Fe6AlSi in Cmmm / r2SCAN / magnetic moment per atom 1.82 μ_B/atom; vs expt.: Fe3Al0.5Si0.5 (alloy): saturation moment per atom 1.38 μB (10 K, spontaneous magnetisation, vibrating sample magnetometer)
EuGd(PO4)2 in I-4m2 / r2SCAN / V/N 12.5 Å³ per atom